First-principles data

cubic perovskite TlNiF3 (Pm-3m), -2% biaxial strain in the (110) plane by hybrid DFT (HSE06) → mean atomic volume 13.6 Å^3/atom
BiAu₂In (Amm2) by PET-OMat-S (machine-learned potential) → mean atomic volume 24.9 Å^3/atom